Simulation summary

Crystal  Symmetry  Case  Method  Remark  Result
baddeleyite-type HfO₂  -  ruthenium interstitial (Ruᵢ), charge +3, spin 1/2, about Ci symmetry, nucleus: Hf with 7 O at 2.03 to 2.22 Å, 3.0 Å from the atom with the most spin, mean of 2 alike  r²SCAN on HSE06 geometries  -  local spin population from Voronoi analysis 0.000 electrons
NaCl-type Al₀.₆₇Sc₀.₃₃N with magnesium substituting for 12.5% of the cations and charge-balancing vacancies at 4.17% of the nitrogen positions  -  relaxed lattice parameters and positions (zero stress), one Al₂₆Sc₁₆Mg₆N₄₆ SQS, no configurational averaging  HSE06 on r²SCAN+rVV10 geometries  the same calculation in r2SCAN+rVV10 missed its lab check  energy relative to the wurtzite phase 17.8 meV per formula unit
dissociation of adsorbed CH₄ into adsorbed CH₃ and H on C-precovered Mo(321) (5.4 C atoms per nm²)  -  simulation cell of 1.11 nm² in the surface plane  r²SCAN+rVV10//rev-vdW-DF2  the same calculation in rev-vdW-DF2 missed its lab check on clean surfaces' barriers; the surface itself rearranges; the layer rearranges into a lower form than its reference; the layer has a lower arrangement that the search missed; counts from the reactant's rearranged layer  transition-state energy relative to the adsorbed reactant 0.40 eV; transition-state energy relative to the separately adsorbed products 1.83 eV
Sr-Pt-Sn compound SrPtSn  Pnma  DFT-r2SCAN optimised structure, b0 < a0 < c0  r2SCAN  -  resistivity–mean free path product for transport along a, constant-λ approximation 31.4 ×10⁻¹⁶ Ω m²; product of bulk resistivity and electron mean free path for current along b, with constant mean free path 19.7 ×10⁻¹⁶ Ω m²; (ρ₀λ)_c, constant mean free path 22.2 ×10⁻¹⁶ Ω m²; ρ·λ (constant-MFP model, with ρ taken as 3/Tr σ) 23.5 ×10⁻¹⁶ Ω m²
Ir(111), with a quarter layer of O in fcc hollows (2×2)  -  surface O atom (bonded to H, and to Si of the adsorbate; 2.1 Å above the adsorbate-free surface's top heavy atom) beside reacted SiH3 (split into Si (on Ir and O), OH (with O from the slab, with no bond to the surface) and 2 × H (on Ir)), coverage 0.98 per nm²  RPBE ΔSCF on r²SCAN+rVV10 geometries  its lab check passed, but had no case like this; other products may be lower  O 1s XPS peak position on a Fermi-referenced binding-energy scale calibrated with one measured line 532.49 eV
reaction Ru(CH2CHCH2)2(cod)* + O* → Ru(CH2CHCH2)2* + cyclo[CH(O)CH2CH2CHCHCH2CH2CH]* on Ru(0001)  -  cod: 1,5-cyclooctadiene  harmonic transition-state theory on r²SCAN+rVV10//rev-vdW-DF2  the same calculation in rev-vdW-DF2 missed its lab check on barriers; only an estimate, as no saddle converged  base-10 logarithm of the per-site forward rate constant in s⁻¹ at 200 °C and unit coverages -6.3; base-10 logarithm of the per-site forward rate constant in s⁻¹ at 300 °C and unit coverages -2.5; base-10 logarithm of the per-site forward rate constant in s⁻¹ at 400 °C and unit coverages 0.2; log10 of the reverse reaction rate per site in s⁻¹ at unit coverages and 300 °C -20.8
polar orthorhombic (Pca21) Hf₀.₅Zr₀.₅O₂ with Ce on 6.25% of the cation sites  -  lattice-matched to the polar phase's (111) plane under -2% biaxial strain, own minimum-energy orientation, cation disorder from a single Hf₁₅Zr₁₅Ce₂O₆₄ SQS  LDA  not checked against measurements  energy relative to the polar orthorhombic Pca2_1 film -0.3 meV per formula unit
gas-phase abstraction TS for IrF₆ + H → IrF₅ + HF  -  reaction in the triplet state  ωB97X-D3(BJ)  spin-contaminated  modulus of the imaginary frequency ω‡ 460 cm-1; Hirshfeld fragment charge (first reactant) -0.06 e; integrated spin density on the atoms of reactant 1 2.84
gas-phase dissociation IrCp(SMe2)⁺ → IrCp⁺ + Me2S  -  -  ωB97M-V//ωB97X-D3(BJ)  not checked against measurements  0 K dissociation energy 2.63 eV
gaseous IrH2Cl2  -  name: dichlorodihydridoiridium  B2GP-PLYP-D3(BJ)//ωB97X-D3(BJ)  not checked against measurements  vertical ionization energy 9.38 eV; first adiabatic ionization energy 9.22 eV; EA_v 2.74 eV; electron affinity E(optimized neutral) − E(optimized anion) 2.97 eV; vertical detachment energy (VDE) of the anion 3.16 eV
diamond cubic Si  Fd-3m  nitrogen substitutional complexed with a gold substitutional (N_Si–Au_Si), charge -1, Cs symmetry, local vibrational mode: the highest of 2  PBEsol at r²SCAN's lattice  -  harmonic vibrational frequency (64-site supercell, single k-point) 636 cm-1
gas-phase abstraction reaction of H atoms with AlH(CH₃)₂ to give AlH(CH₂)(CH₃) and H₂  -  -  r²SCAN-D4//ωB97X-D3(BJ)  the same calculation in ωB97M-V missed its lab check on activation energies  activation enthalpy at 298 K relative to the separated reactants on the doublet surface 0.1 kJ mol⁻¹
the gas-phase ion-pair formation e⁻ + AsH2(NMe2) → AsH(NMe2)⁺ + H⁻ + e⁻  -  -  CCSD(T)//ωB97X-D3(BJ)  not checked against measurements  thermochemical reaction threshold ΔE(0 K) 8.82 eV
cubic diamond (C)  -  helium hopping between interstitial positions, path: the lowest for long-range travel, charge 0  HSE06  the same calculation in r2SCAN missed its lab check  volume of migration, defined as +∂Em/∂p 1.0 Å3; dE_m/dε for in-plane biaxial strain, (001) plane (ε > 0 in tension) -53 meV/%; lowest (signed) strain coefficient of the migration energy among orientations, under uniaxial tension along [110] -108 meV/%; largest (most positive) strain coefficient of the migration energy among orientations, under uniaxial tension along [110] 56 meV/%
Si₄O₅N₂ in the amorphous state  -  one H2 molecule, diffusion bottleneck of a single cell, in an Si7N3O4 ring, centered 2.22 Å from the closest atom of the guest-free glass, closest contact d(H–O) = 2.25 Å  r²SCAN+rVV10  a learned potential made the glass  jump distance 3.4 Å; maximum displacement of any glass atom between the initial and final states of the hop 0.2 Å; diffusion barrier of that individual hop from its less stable site, with coarser settings 0.02 eV; saddle-point energy of that single hop relative to its lower-energy endpoint (lower-precision settings) 0.31 eV
gas-phase dissociation MgH(vinyl) → Mg(vinyl) + H  -  -  PBE0-D3(BJ)//ωB97X-D3(BJ)  not checked against measurements  bond dissociation energy D_0 2.77 eV